DFT results

reduced-density amorphous InGaZnO4 (ρ = 4.75 g cm⁻³), Ga atom (neighbours O at 1.80, 1.80, 1.86 and 1.97 Å; nearest metal Zn at 2.96 Å; 2.42 Å from the defect) at interstitial H (charge +1; as a hydroxyl; nearest metals Ga at 2.4 Å, In at 2.6 Å, Zn at 2.8 Å, Ga at 3.2 Å and Zn at 3.3 Å) by LAK ΔSCF on r2SCAN geometries (remark: not checked against measurements; a learned potential made the glass; without the cell's charged background, about 0.2 eV higher per unit of positive charge) → ΔE_B(Ga 2p) with respect to the pristine-film Ga average 0.33 eV